| Formula | Space group | System | Method | Result |
|---|---|---|---|---|
| HfTiRh6 | P4/mmm | neutral Ti-on-Hf antisite, 32-atom cell | r2SCAN+rVV10+SOC | electronic DOS in a window of about ±0.4 eV centered on the Fermi energy 0.850 states/eV per atom |
| orthorhombic Cu₂SiTe₃ | Fdd2 | - | PET-OMat-S+D3(BJ) (machine-learned potential) | E_f 0.00 eV atom⁻¹ |
| monoclinic Co₃Cs₂S₄ | C2/m | Rb-for-Cs substitution, on 1 of 8 sublattice sites | r2SCAN+rVV10 | cell spin magnetic moment 36 Bohr magnetons; maximum local spin moment 2.497 Bohr magnetons |
| K2TeBr4I2 | C2/m | (001) surface, 12.9 Å film | DFT (r2SCAN) | IP 6.17 eV |
| orthorhombic SnGa₄Zn₃Ca₂ | C222 | Ni-for-Zn substitution (8-fold site), on 1 of 9 sublattice sites | DFT (r2SCAN) | a-axis length 5.884 Å; cell length b 5.910 Å; c-axis lattice parameter 11.26 Å; average distance from the dopant site to its 8 nearest neighbors 2.721 Å; per-atom volume change ΔV/V0 -1.883 % |
| orthorhombic SnMgN₂ | Pna2₁ | - | DFT (PBEsol) | mean atomic volume 13.9 A^3/atom |
| tetragonal Al₄ZnNi₂Ti | I4/mmm | vanadium-for-Ti substitution, on 1 of 4 sublattice sites | DFT (r2SCAN) | electronic DOS in a window of about ±0.4 eV centered on the Fermi energy 0.374 states/eV per atom |
| orthorhombic PdYMg₂ | Cmcm | Au-for-Pd substitution, on 1 of 6 sublattice sites | PET-MAD-S 1.6 (machine-learned potential) | substitution energy E_sub -0.05 eV |